DFT results

| Crystal | Space group | System | Functional | Remark | Result |
|---|---|---|---|---|---|
| titanium carbide | No. 225 | Co solute, chemical potentials bounded by the elemental phases or spontaneous vacancy formation, competing compounds not considered | RPBE on r²SCAN geometries | the same calculation in r2SCAN missed its lab check; this route is in doubt | equilibrium activation energy for diffusion by the Ti vacancy mechanism, relative to its most stable site (Ti-rich limit) 8.63 eV; Ti-rich equilibrium activation enthalpy of diffusion via V_C, with its most stable site as the zero of energy 2.38 eV; C-rich equilibrium activation enthalpy of diffusion via V_Ti, with its most stable site as the zero of energy 8.13 eV; equilibrium activation energy for diffusion by the C vacancy mechanism, relative to its most stable site (C-rich limit) 3.88 eV |
| pentatitanium trisilicide | No. 193 | Au solute, chemical potentials bounded by the elemental phases or spontaneous vacancy formation, competing compounds not considered | DFT (r2SCAN) | this method missed its lab check | equilibrium activation energy for diffusion by the Ti vacancy mechanism, relative to its most stable site (Ti-rich limit) 7.35 eV; Si-rich equilibrium activation enthalpy of diffusion via V_Ti, with its most stable site as the zero of energy 4.02 eV |
| TiSi2 | Fddd | dissolved Ag, rich limits set by the pure elements or spontaneous vacancies, ignoring other compounds | DFT (r2SCAN) | this method missed its lab check; this route is in doubt | equilibrium activation energy for diffusion by the Ti vacancy mechanism, relative to its most stable site (Ti-rich limit) 10.05 eV; Si-rich equilibrium activation enthalpy of diffusion via V_Ti, with its most stable site as the zero of energy 6.35 eV |
| TiB2 | P6/mmm | dissolved Cu, rich limits set by the pure elements or spontaneous vacancies, ignoring other compounds | RPBE on r²SCAN geometries | the same calculation in r2SCAN missed its lab check; may not be converged with the cell's size; this route is in doubt | equilibrium activation energy for diffusion by the Ti vacancy mechanism, relative to its most stable site (Ti-rich limit) 12.39 eV; B-rich equilibrium activation enthalpy of diffusion via V_Ti, with its most stable site as the zero of energy 6.45 eV |
| dititanium nitride | No. 136 | Cu solute, chemical potentials bounded by the elemental phases or spontaneous vacancy formation, competing compounds not considered | DFT (r2SCAN) | this method missed its lab check | equilibrium activation energy for diffusion by the Ti vacancy mechanism, relative to its most stable site (Ti-rich limit) 6.26 eV; N-rich equilibrium activation enthalpy of diffusion via V_Ti, with its most stable site as the zero of energy 3.59 eV |